First-principles data

| crystal | symmetry | system | method | remark | result |
|---|---|---|---|---|---|
| ScNi3B2 | P6/mmm | - | AM05 | - | theoretical band-gap energy 0.0 eV |
| SbF3 | Ama2 | P = 2 GPa | r²SCAN+D3(BJ) | - | frequency of the lowest Γ-point optical mode (negative values denote imaginary frequencies) 60.34 cm^-1 |
| TiPdPtAu | I-4m2 | - | SevenNet-0 (machine-learned potential) | - | volume per atom 16 Å^3/atom |
| Ba | Cmcm | - | GGA-PBEsol | without LO-TO splitting | ω_max(Γ) 80 cm^-1 |